First-principles data

Compound	Symmetry	Theory	Remark	Excess enthalpy over a mechanical mixture of P-31m SrSb₂O₆ and P-31m SrNb₂O₆ [meV atom⁻¹]
SrNbSbO6	P312	r²SCAN	doubtful: the cell and its end members may not have kept one structure	41.78